crystal  system  theory  remark  result
gas-phase dissociation SnH3(iPr) → SnH3 + iPr  -  PBE0-D3(BJ)//ωB97X-D3(BJ)  not checked against measurements  BDE at 0 K 2.44 eV
gas-phase abstraction Ru(PhEt)(chd) + H → Ru(cyclo[C(CHCH3)CHCHCHCHCH])(chd) + H2  PhEt: ethylbenzene, chd: 1,3-cyclohexadiene  ωB97M-V//ωB97X-D3(BJ)  this method missed its lab check on activation energies  298 K activation enthalpy for the doublet channel measured from the separated-reactant asymptote 25.4 kJ mol⁻¹